Simulation summary

We ran HISS on a slab cut parallel to the (100) plane of BaZnTiSe₄ (about 12 Å thick (on the ordered crystal's own axes), with Te for the outermost Se) and found that its theoretical band gap is 2.5 eV.

We ran PET-OMat-S (machine-learned potential) on the tetragonal ReGaSi (110) surface (space group No. 129) (11.2 Å film) and found that its surface energy is 1.7 J/m2.